First-principles data

| crystal | case | functional | remark | binding energy relative to the free atom (positive = bound) [eV] |
|---|---|---|---|---|
| isolated Ti atom on TiN(111) precovered with 1 ML of NH at the next-layer N positions | with any surface reaction taken into account | PBEsol | the same calculation in r2SCAN+rVV10 missed its lab check; it reacts with the surface, and a lower structure may well be missing; an idealized termination | 5.59 |
| single Cu adatom on Si(100)-(2×1), with one NH2 and one H on each dimer, and every NH2 on the same side of the row | non-reacted adsorption configuration | HSE06+D3(BJ)//r2SCAN+rVV10 | the same calculation in r2SCAN+rVV10 missed its lab check; an atom lies within the surface | 1.79 |
| a single Ta adatom on Cu(100) | unreacted with the surface | PBEsol | the same calculation in r2SCAN+rVV10 missed its lab check | 5.26 |
| a single Ni adatom on bare Ge(100), with buckled dimers (p(2×2)) | including any reaction with the surface | rev-vdW-DF2 | the same calculation in r2SCAN+rVV10 missed its lab check; an atom lies within the surface; it reacts with the surface, and a lower structure may well be missing; the program warned about an electronic state | 4.16 |
| single Ir adatom on 1L-WSe2 | non-reacted adsorption configuration | HSE06+D3(BJ)//r2SCAN+rVV10 | the same calculation in r2SCAN+rVV10 missed its lab check | 2.55 |
| one Rh atom on an otherwise adsorbate-free monoclinic HfO2(-111) slab | non-reacted adsorption configuration | PBEsol | the same calculation in r2SCAN+rVV10 missed its lab check; rests on an intact structure that is metastable against reacting with the surface | 3.24 |
| single Ir adatom on β-Si3N4(10-10) with 4.5 NH2 and 4.5 NH per nm² | non-reacted adsorption configuration | HSE06+D3(BJ)//r2SCAN+rVV10 | the same calculation in r2SCAN+rVV10 missed its lab check; an atom lies within the surface; rests on an intact structure that is metastable against reacting with the surface | 2.50 |
| single Ta adatom on clean RuO2(110) | with any surface reaction taken into account | RPBE | the same calculation in r2SCAN+rVV10 missed its lab check; it reacts with the surface, and a lower structure may well be missing; the slab's magnetism may be an artefact | 10.40 |
| lone Rh ad-atom on Ti(0001) | non-reacted adsorption configuration | r2SCAN+rVV10 | this method missed its lab check; the slab's magnetism may be an artefact | 6.31 |
| single Rh adatom on bare wurtzite ZnO(10-10) | non-reacted adsorption configuration | HSE06+D3(BJ)//r2SCAN+rVV10 | the same calculation in r2SCAN+rVV10 missed its lab check | 1.99 |
| Mo/α-Al2O3(0001) (single adatom, clean surface) | non-reacted adsorption configuration | r2SCAN+rVV10 | this method missed its lab check | 1.28 |
| single Ni adatom on clean InP(110) | with any surface reaction taken into account | PBEsol | the same calculation in r2SCAN+rVV10 missed its lab check; an atom lies within the surface; it reacts with the surface, and a lower structure may well be missing | 4.59 |
| isolated indium adatom on Ru(0001) at full hydrogen coverage of the fcc hollows | non-reacted adsorption configuration | RPBE | the same calculation in r2SCAN+rVV10 missed its lab check | 1.90 |
| single Rh adatom on α-cristobalite SiO2(101) with 4.9 Si-H per nm² | with any surface reaction taken into account | rev-vdW-DF2 | the same calculation in r2SCAN+rVV10 missed its lab check; it reacts with the surface, and a lower structure may well be missing | 2.78 |
| one cobalt atom adsorbed on a 1T-phase SnS2 monolayer | with any surface reaction taken into account | rev-vdW-DF2 | the same calculation in r2SCAN+rVV10 missed its lab check; it reacts with the surface, and a lower structure may well be missing | 4.51 |
| a single Cu adatom on Mo(110) | unreacted with the surface | PBEsol | the same calculation in r2SCAN+rVV10 missed its lab check | 3.74 |
| single Rh adatom on clean MgO(100) | non-reacted adsorption configuration | HSE06+D3(BJ)//r2SCAN+rVV10 | the same calculation in r2SCAN+rVV10 missed its lab check | 1.47 |
| single Ni adatom on 1L-WS2 | non-reacted adsorption configuration | rev-vdW-DF2 | the same calculation in r2SCAN+rVV10 missed its lab check; the program warned about an electronic state | 3.17 |
| single W adatom on a free monolayer of MoS2, with one top S in 16 missing | non-reacted adsorption configuration | PBEsol | the same calculation in r2SCAN+rVV10 missed its lab check | 5.47 |
| single Ir atom adsorbed on clean WC(0001) with W as the outermost layer | non-reacted adsorption configuration | RPBE | the same calculation in r2SCAN+rVV10 missed its lab check | 6.60 |
| one Rh atom adsorbed on (2×1)-O/W(110) with 1/2 ML O at 3-fold hollow sites | with any surface reaction taken into account | PBEsol | the same calculation in r2SCAN+rVV10 missed its lab check; it reacts with the surface, and a lower structure may well be missing | 5.92 |
| a single W adatom on bare GaN(10-10) | unreacted with the surface | PBEsol | the same calculation in r2SCAN+rVV10 missed its lab check | 4.93 |
| single W adatom on bare bixbyite In2O3(111) | with any surface reaction taken into account | r2SCAN+rVV10 | this method missed its lab check; it reacts with the surface, and a lower structure may well be missing | 6.88 |
| graphene-supported single Au adatom | non-reacted adsorption configuration | rev-vdW-DF2 | the same calculation in r2SCAN+rVV10 missed its lab check | 0.38 |